Simulation summary

When W on a lattice site in C in #227 (+1 charge state with 1 unpaired e⁻) is calculated with DFT-r2SCAN (remark: rough, as its electronic state depends on the k-points; the force constants are rough), the W–C stretching force constant for the 4 nearest C neighbors is 36.5 eV/Å².